r²SCAN predicts that Au substituting for Pt (next to 3 Al and 5 Ru) in Ru3Pt4NiAl4 (space group Cm) (1 in 12) has a near-Fermi-level density of states (DOS, window half-width ≈ 0.4 eV) of 0.663 states/eV per atom.